According to r²SCAN shifted to the HSE06 gap, AuAgF$_6$ in P312, no. 149 has a calculated excess of the optical onset over the energy gap of 0.06 eV, a photon energy at which the direct absorption coefficient reaches 10 μm⁻¹ of 1.67 eV, a direct absorption coefficient at 589 nm of 67 per μm and a photovoltaic efficiency limit of a 0.5 μm film from direct optical transitions of 29.7 %.

According to r²SCAN+rVV10, PtSO4 in I222 has a shortest S–O bond length of 1.49 Å and a shortest Pt–O bond length of 2.04 Å.